GaMg2SrGe (I4mm, no. 107)
functional: r²SCAN
density of states at the Fermi energy: 0.26 per eV per atom

Au6ScY5 (Immm, no. 71)
functional: r²SCAN
ε2^inter(3 eV): 6.5
ε2^inter(5 eV): 6.4

C15H17NO4 (P21, no. 4)
functional: r2SCAN+rVV10
occupation n_2p per N atom: 3.5
centre of gravity of the occupied N 2p states with respect to the top of the valence band: -4.15 eV

Pd5BaAs2 (Immm, no. 71)
functional: r²SCAN
absorption cross section per particle volume (C_abs/V) for a small sphere immersed in water, 400 to 700 nm: 20 μm²/μm³
absorption cross section per particle volume (C_abs/V) for a small sphere immersed in water, 700 to 1350 nm: 8.6 μm²/μm³